{"compound": "gaseous SbMe2(NHMe)", "system": "name: dimethyl(methylamido)antimony", "method": "r²SCAN-D4//ωB97X-D3(BJ)", "remark": "not checked against measurements", "first vertical ionization energy [eV]": 8.02, "IE_ad [eV]": 7.30}